1. TiN [Fm-3m], ordered alloy with Hf on 1 of 8 Ti sites, neutral Ti7HfN8 cell of symmetry Fm-3m, in tension along [100], other stresses relaxed: DFT-r2SCAN length of the most stretched Ti–N bond at 0% tensile strain 2.103 angstrom, length of the most stretched Ti–N bond at 1% tensile strain 2.128 angstrom, length of the most stretched Ti–N bond at 2.5% tensile strain 2.165 angstrom, length of the most stretched Ti–N bond at 5% tensile strain 2.229 angstrom, length of the most stretched Ti–N bond at 7.5% tensile strain 2.295 angstrom, length of the most stretched Ti–N bond at 10% tensile strain 2.363 angstrom